Computed values

Si–O bond cleavage in the low-k organosilicate cluster model Si(CH3)2(OH)–OSi(OH)3 by HF with H3PO4 in aqueous solution, 3 additional explicit water molecules, 1 M preassociated etchant, associative pathway; B3LYP-D4/C-PCM (remark: this method missed its lab check); free energy rise between the two structures that determine the ωB97M-V barrier (25 °C) 65.9 kJ mol⁻¹
vacant O site near the boundary between non-crystalline HfO2 and non-crystalline SiO2, 2.0 Å from interface 1 on the amorphous HfO2 side; TASK (remark: one site in one model; the defect moves or rebonds away from this site; a lower structure may be missing; the same calculation in HSE06 missed its lab check); thermodynamic transition level ε(+2/0) relative to the valence band maximum of amorphous HfO2 3.58 eV
polar Pca2_1 Hf0.5Zr0.5O2(111) slab between the (0001) faces of two ruthenium electrodes shorted together, N = 6 cation planes, ordered solid solution, hcp Ru coherently strained to the film, abrupt single-domain slab, P measured from cubic Fm-3m fluorite, one monolayer of Al in place of the top electrode's first plane, polarized toward the top interface; PBEsol with a finer k-mesh on r2SCAN+rVV10 geometries (remark: the same calculation in HSE06 missed its lab check); n-type SBH (polarization away from the interface) 1.46 eV; Schottky barrier for electrons Φ_Bn (P toward the contact) 1.15 eV; Schottky barrier for holes Φ_Bp (P away from the contact) 2.54 eV; p-type Schottky barrier with polarisation pointing towards the interface 2.85 eV
amorphous In-Ga oxide (In:Ga = 2:1), O atom (bonded to 2 In and 1 Ga; 2.91 Å from the defect) at an O vacancy (charge +2; the missing O was bonded to 3 In; nearest metals In at 2.3 Å, In at 2.6 Å, Ga at 2.9 Å, In at 3.3 Å and Ga at 3.4 Å); LAK on r2SCAN geometries (remark: such values missed their lab check; a learned potential made the glass; the sign means little, as η is near 1); C_Q(¹⁷O) -4.68 MHz
unpassivated Si(111) surface in the 2×2 adatom–rest-atom structure, surface Si atom (bonded to 3 Si, and to Mo of the adsorbate; 1.2 Å below the adsorbate-free surface's top heavy atom) beside reacted MoO2Cl2 (split into ClMoO2 (on Si) and Cl (on Si)), areal coverage of 0.65 per square nanometer; PBEsol ΔSCF on r2SCAN+rVV10 geometries (remark: its lab check passed, but had no case like this; the real surface's full reconstruction is left out; other products may be lower; less sure, as electrons probably drifted into a level that the hole pulls down); Si 2p3/2 core-level binding energy (CLBE, from the surface's pre-adsorption vacuum level, aligned to one measured peak) 104.10 eV; Si 2p3/2 BE shift from the substrate signal -0.13 eV
HfZrO4 in Pc, Cr on Hf's site, net spin 3 μB at charge -1 and 4 μB at charge -2; HSE06 (remark: the host also self-traps holes; such barriers missed their lab check, and real ones can be far lower); classical hole-capture energy barrier from the crossing of the configuration-coordinate curves, initial charge -2 2.02 eV; E_b (Marcus), hole capture, q = -2 1.34 eV
monoclinic HfO2 in P21/c, #14, complex formed by a Mg atom occupying a Hf lattice site and a W atom occupying a Hf lattice site, charge -1, spin 1/2, about C1 symmetry, nucleus: W with 7 O at 1.86 to 2.22 Å, part of the defect and with the most spin; HSE06 (remark: transition-metal guests' couplings missed their lab check; the orbital term is left out, and may be large; the isotropic part lacks core polarization; in a test radical the isotropic part was over 25% off the all-electron value); b(¹⁸³W) (hyperfine tensor with A∥ = a + 2b) -33.0 MHz
B-Nb2O5 in C2/c, #15, Na atom occupying a Nb lattice site; r2SCAN with HSE06 band edges (remark: the host's gap is unsure; the carriers probably lie mostly on the host's atoms); (0/-4) defect level above the top of the valence band 1.77 eV; (0/-4) defect level below the bottom of the conduction band 2.29 eV
elementary step cyclo[CCCH2CH2CHCHCH2CH2]* → cyclo[CCCH2CH2CCHCH2CH2]* + H* on the Ir(100) surface; RPBE//rev-vdW-DF2 (remark: not checked against measurements); Δ_rE for separately adsorbed species -0.45 eV
anatase TiO2 in I41/amd, vanadium (V, which isn't a vacancy) on Ti's site, net spin 1 μB at charge 0 and 2 μB at charge -1; HISS + one-dimensional multiphonon theory with HSE06 coupling (remark: the carrier changes its orbital on the way; from an extrapolated curve; such values missed their lab check badly, and real capture can be far faster); σ_n (direct multiphonon, 300 K, q = 0) 3.2e-14 cm²
amorphous phase of In-Ga-Zn-O with 3:2:1 cation stoichiometry, O atom (bonded to 2 In and 1 Ga; 3.41 Å from the defect) at an O vacancy (charge +2; the missing O was bonded to 1 In, 1 Ga and 1 Zn; nearest metals In at 2.2 Å, Ga at 2.5 Å, Zn at 2.7 Å, Zn at 2.7 Å and In at 3.5 Å); r2SCAN (remark: such values missed their lab check; a learned potential made the glass); C_Q(¹⁷O) 5.77 MHz; electric field gradient asymmetry parameter 0.43
amorphous phase of In-Ga-Zn-O with 1:1:4 cation stoichiometry, O atom (bonded to 4 Zn at 1.92 to 2.13 Å), defect-free quenched configuration #5; r2SCAN with semicore states (remark: such values missed their lab check; a learned potential made the glass); C_Q(¹⁷O) 2.22 MHz